We ran PBEsol on InGaSb2 in P3m1 and found that its unit-cell edge length a is 4.455 Å and its unit cell dimension c is 7.352 Å.
We ran PBEsol on RbAg2I3 in Cmcm and found that its orientationally averaged electronic relative permittivity ε_r,∞ is 4.340 and its static refractive index n(0) averaged over directions is 2.083.
When P substituting for S (site 2 of 4) in a sheet of Sn3S4Se2 (1 in 12) is calculated with PBE (remark: doubtful), the M_tot per cell is 0.500 μB and the maximum local spin moment is 0.175 μB.
When FeNi3B2 in Fmm2 is calculated with PBE, the unit-cell edge length a is 4.223 Å, the b is 7.126 Å, the unit cell dimension c is 7.069 Å, the ρ_calc is 7.916 g/cm3, the ⟨d_NN⟩ is 2.133 Å and the minimum nearest-neighbour distance is 2.112 Å.
We ran MACE-MPA-0 (machine-learned potential) on CoNi2Cu in Pmm2 and found that its formation enthalpy is 0.07 eV atom⁻¹.
When a neutral N interstitial in HfWN2 in P-6m2 (36-atom supercell) is calculated with PBE, the DOS near E_F (about ±0.4 eV) is 0.120 states/eV per atom.
We ran r²SCAN on GaAl in R-3m and found that its DOS near E_F (about ±0.2 eV) is 0.373 states/eV per atom and its avg. Fermi velocity v_F is 14.88 10⁵ m/s.
When Ga2AsBr in Pmn21 is calculated with PBEsol, the formation enthalpy is -0.25 eV atom⁻¹.
When a two-dimensional crystal of WTeS in C2/m (number of layers: 1) is calculated with r²SCAN, the E_vac − E_VBM is 4.97 eV.
We ran SevenNet-l3i5 (machine-learned potential) on Ba6SiGeO10 in I-42m and found that its mean atomic volume is 17.7 Å³ per atom.
When the (0001) face of InCu3O2 in R-3m (13.0-Å-thick slab) is calculated with PBEsol+D3(BJ), the electron affinity is 4.04 eV.
We ran LDA on a neutral Ge-site vacancy (next to 4 Ge) in PbGe3 in P-4m2 (supercell size: 32 atoms, chemical potential limit: Ge-rich) and found that its E_form is 1.92 eV.
When ZrTiC2 in P4/mmm is calculated with MACE-MPA-0 (machine-learned potential), the formation enthalpy is -0.77 eV atom⁻¹.
When a neutral Al-on-Ir antisite in IrNiCuAl3 in P4mm (24-atom cell) is calculated with PBE (remark: doubtful: the result may have an error that comes from the set-up or the analysis), the average outward breathing displacement of the defect's nearest neighbours is 0.022 Å.
When the (010) face of InGaN2 in R-3m (7.9-Å-thick slab) is calculated with MACE-MPA-0 (machine-learned potential), the surface energy σ is 1.27 J/m².
When Na2TaNbO6 in R3 is calculated with PBE, the formation enthalpy is -2.71 eV atom⁻¹.
When the (001) face of δ-HfN (9.0-Å-thick slab) is calculated with PBEsol, the surface energy σ is 1.76 J/m².
We ran MS2 on Sn4Ge7Si in P3m1 and found that its calculated energy separation between the highest filled and lowest empty states is 0.000 eV.
When Cd2TeSe in P-4m2 is calculated with PBE0@PBE, the calculated E_g is 1.90 eV.
When In substituting for Al in V2AlC MAX phase in P63/mmc (1 in 8) is calculated with PBE, the DOS near E_F (about ±0.4 eV) is 0.596 states/eV per atom.
When the (100) surface of GaAl4As5 in Imm2 (8.0 Å film) is calculated with PBEsol, the ⟨d_NN⟩ is 2.441 Å, the z_max − z_min of the slab's atomic positions is 6.546 Å and the minimum nearest-neighbour distance is 2.429 Å.
When CoNiSi2 in Pmc21 is calculated with PBEsol, the formation enthalpy is -0.63 eV atom⁻¹.
We ran PBE on a thin (10-10)-oriented layer of AuSn (around 12 angstroms thick, outermost tin swapped out for palladium) and found that its ⟨d_NN⟩ is 2.761 Å, its distance between the outermost atomic planes is 7.479 Å and its distance from a substituent to the closest unsubstituted atom of the slab is 2.715 Å.
We ran PBE on CaHfO2Te in I4mm and found that its unit-cell edge length a is 3.786 Å, its unit cell dimension c is 12.49 Å, its ρ_calc is 7.016 g/cm3, its ⟨d_NN⟩ is 2.375 Å and its minimum nearest-neighbour distance is 2.081 Å.